| formula | case | functional | remark | transition level above valence band of monoclinic HfO2 (+1/-1) [eV] |
|---|---|---|---|---|
| hydrogen interstitial near the interface between monoclinic HfO<sub>2</sub>(001) and amorphous SiO<sub>2</sub> | 2.3 Å into the monoclinic HfO2 from interface 2, bonded to 1 O at charge +1, bonded to 2 Hf at charge -1 | TASK | one site in one model; its depth differs with its charge; the same calculation in HSE06 missed its lab check | 3.79 |